Computed values

According to DFT-PBEsol, Sc2AuGa3 [P3m1] (remark: without LO-TO splitting) has a highest optical phonon frequency at Γ of 248 cm⁻¹. At the DFT-r2SCAN level, Lu2Pt2Al [Immm] (lattice fixed to that of Lu2Ni2Al) shows a theoretical E_gap of 0.0 eV. At the PBEsol on HSE06 bands + spin-orbit coupling level, HfGeO4 [Cmmm] shows a 300 K electron mobility averaged over x, y and z of 209.9 cm²/Vs. At the PBEsol+DMFT level, TaIrCo4 [F-43m] shows a theoretical E_gap of 0.0 eV. At the DFT-r2SCAN level, Cs3K2LiSb2 [R-3m] shows a softest optical mode frequency at q = 0 (negative if unstable) of 33.13 cm⁻¹, a mean clamped-ion dielectric constant of 5.869 and a zero-frequency electronic refractive index (directional average) of 2.422. According to DFT-r2SCAN, BeZn4Te5 [I-4m2] has a theoretical minimum direct band gap of 2.107 eV. At the mBEEF level, Ga2Al2P3Bi [P3m1] shows an average DOS within approximately ±0.2 eV of the Fermi level of 0.126 states/eV per atom. At the DFT-r2SCAN level, Ra3Sr3S5O [Cm] shows an average nearest-neighbor distance around S (CN = 6) of 3.143 angstrom and an average nearest-neighbor distance around O (CN = 6) of 2.916 angstrom.